DFT results

According to DFT (PBEsol), a Si-on-O substitution (SiO) in indium gallium zinc oxide [R3m] (ordered supercell, O site with 1 Zn + 3 In neighbours, charge state +4, Si relaxed off-site (interstitial–vacancy-like)) (remark: its small supercell probably lowers the symmetry) has a d(Si–O) for the nearest O atom among the neighbours of Si and of its original site of 1.64 Å, a d(Si–O) for the 2nd–3rd closest O neighboring Si or its starting site of 1.65 Å, a silicon–oxygen separation for the 4th closest O in the combined coordination environment of Si and its unrelaxed site of 1.70 Å, a d(Si–In) for the nearest In atom among the neighbours of Si and of its original site of 2.73 Å, a Si–In distance for the 2nd nearest In atom among the neighbors of Si and of its initial site of 3.57 Å and a d(Si–In) for the 3rd closest In neighboring Si or its starting site of 3.60 Å.